Relaxed structures from a DFT study of Au (Fm-3m); in shear on (111) along [1-10]

They can include metastable forms, forms that only their symmetry keeps from distorting, and reference structures, such as a clean host or a free molecule. Many lattices were held, and may come from another functional.

The crystal (Au), relaxed in r2SCAN with its shear strain held at 1.4% and its other strains free:
{"group": "P-1", "cell": {"a": 2.903, "b": 2.911, "c": 2.916, "alpha": 119.79, "beta": 119.49, "gamma": 90.43}, "sites": [["Au", "1a", 0, 0, 0]]}

The crystal (Au), relaxed in r2SCAN with its shear strain held at 3.5% and its other strains free:
{"group": "P-1", "cell": {"a": 2.886, "b": 2.901, "c": 2.913, "alpha": 119.44, "beta": 118.65, "gamma": 91.23}, "sites": [["Au", "1a", 0, 0, 0]]}

The crystal (Au), relaxed in r2SCAN with its shear strain held at 7% and its other strains free:
{"group": "P-1", "cell": {"a": 2.871, "b": 2.889, "c": 2.899, "alpha": 118.94, "beta": 116.92, "gamma": 93.14}, "sites": [["Au", "1a", 0, 0, 0]]}

The crystal (Au), relaxed in r2SCAN with its shear strain held at 10.5% and its other strains free:
{"group": "P-1", "cell": {"a": 2.866, "b": 2.881, "c": 2.886, "alpha": 118.78, "beta": 115.01, "gamma": 95.08}, "sites": [["Au", "1a", 0, 0, 0]]}

The crystal (Au), relaxed in r2SCAN with its shear strain held at 14% and its other strains free:
{"group": "P-1", "cell": {"a": 2.864, "b": 2.875, "c": 2.877, "alpha": 118.87, "beta": 113.06, "gamma": 96.92}, "sites": [["Au", "1a", 0, 0, 0]]}

The crystal (Au), relaxed in r2SCAN with its shear strain held at 5.25% and its other strains free:
{"group": "P-1", "cell": {"a": 2.876, "b": 2.895, "c": 2.907, "alpha": 119.18, "beta": 117.83, "gamma": 92.12}, "sites": [["Au", "1a", 0, 0, 0]]}

The crystal (Au), relaxed in r2SCAN with its shear strain held at 6.12% and its other strains free:
{"group": "P-1", "cell": {"a": 2.873, "b": 2.892, "c": 2.903, "alpha": 119.05, "beta": 117.39, "gamma": 92.63}, "sites": [["Au", "1a", 0, 0, 0]]}

The crystal (Au), relaxed in r2SCAN with its shear strain held at 9.4% and its other strains free:
{"group": "P-1", "cell": {"a": 2.867, "b": 2.883, "c": 2.89, "alpha": 118.79, "beta": 115.62, "gamma": 94.5}, "sites": [["Au", "1a", 0, 0, 0]]}

The crystal (Au), relaxed in r2SCAN with its shear strain held at 8.31% and its other strains free:
{"group": "P-1", "cell": {"a": 2.868, "b": 2.886, "c": 2.893, "alpha": 118.84, "beta": 116.21, "gamma": 93.87}, "sites": [["Au", "1a", 0, 0, 0]]}

The crystal (Au), relaxed in PBEsol with its shear strain held at 1.4% and its other strains free:
{"group": "P-1", "cell": {"a": 2.874, "b": 2.881, "c": 2.887, "alpha": 119.77, "beta": 119.49, "gamma": 90.44}, "sites": [["Au", "1a", 0, 0, 0]]}

The crystal (Au), relaxed in PBEsol with its shear strain held at 3.5% and its other strains free:
{"group": "P-1", "cell": {"a": 2.858, "b": 2.872, "c": 2.882, "alpha": 119.38, "beta": 118.62, "gamma": 91.37}, "sites": [["Au", "1a", 0, 0, 0]]}

The crystal (Au), relaxed in PBEsol with its shear strain held at 7% and its other strains free:
{"group": "P-1", "cell": {"a": 2.842, "b": 2.86, "c": 2.868, "alpha": 118.74, "beta": 116.97, "gamma": 93.34}, "sites": [["Au", "1a", 0, 0, 0]]}

The crystal (Au), relaxed in PBEsol with its shear strain held at 10.5% and its other strains free:
{"group": "P-1", "cell": {"a": 2.834, "b": 2.85, "c": 2.856, "alpha": 118.41, "beta": 115.15, "gamma": 95.32}, "sites": [["Au", "1a", 0, 0, 0]]}

The crystal (Au), relaxed in PBEsol with its shear strain held at 14% and its other strains free:
{"group": "P-1", "cell": {"a": 2.83, "b": 2.842, "c": 2.846, "alpha": 118.29, "beta": 113.28, "gamma": 97.2}, "sites": [["Au", "1a", 0, 0, 0]]}

The crystal (Au), relaxed in PBEsol with its shear strain held at 17.5% and its other strains free:
{"group": "P-1", "cell": {"a": 2.829, "b": 2.838, "c": 2.84, "alpha": 118.33, "beta": 111.39, "gamma": 99.0}, "sites": [["Au", "1a", 0, 0, 0]]}

The crystal (Au), relaxed in PBEsol with its shear strain held at 8.75% and its other strains free:
{"group": "P-1", "cell": {"a": 2.837, "b": 2.854, "c": 2.862, "alpha": 118.57, "beta": 116.06, "gamma": 94.29}, "sites": [["Au", "1a", 0, 0, 0]]}

The crystal (Au), relaxed in RPBE with its shear strain held at 1.4% and its other strains free:
{"group": "P-1", "cell": {"a": 2.956, "b": 2.963, "c": 2.969, "alpha": 119.79, "beta": 119.48, "gamma": 90.44}, "sites": [["Au", "1a", 0, 0, 0]]}

The crystal (Au), relaxed in RPBE with its shear strain held at 3.5% and its other strains free:
{"group": "P-1", "cell": {"a": 2.939, "b": 2.955, "c": 2.965, "alpha": 119.48, "beta": 118.62, "gamma": 91.25}, "sites": [["Au", "1a", 0, 0, 0]]}

The crystal (Au), relaxed in RPBE with its shear strain held at 7% and its other strains free:
{"group": "P-1", "cell": {"a": 2.922, "b": 2.944, "c": 2.951, "alpha": 119.0, "beta": 116.89, "gamma": 93.13}, "sites": [["Au", "1a", 0, 0, 0]]}

The crystal (Au), relaxed in RPBE with its shear strain held at 10.5% and its other strains free:
{"group": "P-1", "cell": {"a": 2.916, "b": 2.934, "c": 2.94, "alpha": 118.84, "beta": 115.02, "gamma": 95.02}, "sites": [["Au", "1a", 0, 0, 0]]}

The crystal (Au), relaxed in RPBE with its shear strain held at 14% and its other strains free:
{"group": "P-1", "cell": {"a": 2.915, "b": 2.928, "c": 2.931, "alpha": 118.94, "beta": 113.07, "gamma": 96.81}, "sites": [["Au", "1a", 0, 0, 0]]}

The crystal (Au), relaxed in RPBE with its shear strain held at 17.5% and its other strains free:
{"group": "P-1", "cell": {"a": 2.915, "b": 2.924, "c": 2.925, "alpha": 119.05, "beta": 111.17, "gamma": 98.59}, "sites": [["Au", "1a", 0, 0, 0]]}

The crystal (Au), relaxed in RPBE with its shear strain held at 5.25% and its other strains free:
{"group": "P-1", "cell": {"a": 2.928, "b": 2.949, "c": 2.96, "alpha": 119.24, "beta": 117.8, "gamma": 92.11}, "sites": [["Au", "1a", 0, 0, 0]]}

The crystal (Au), relaxed in RPBE with its shear strain held at 6.12% and its other strains free:
{"group": "P-1", "cell": {"a": 2.925, "b": 2.946, "c": 2.955, "alpha": 119.12, "beta": 117.35, "gamma": 92.61}, "sites": [["Au", "1a", 0, 0, 0]]}

The crystal (Au), relaxed in RPBE with its shear strain held at 8.75% and its other strains free:
{"group": "P-1", "cell": {"a": 2.918, "b": 2.938, "c": 2.945, "alpha": 118.91, "beta": 115.97, "gamma": 94.04}, "sites": [["Au", "1a", 0, 0, 0]]}
